At the r2SCAN meta-GGA level, AuAl2 on AlGaSb2(001) shows an interfacial energy σ of 0.80 J/m2.

At the r2SCAN meta-GGA level, an Y2C/4H-SiC (0001) Schottky junction shows an interfacial energy σ of 0.84 J/m2.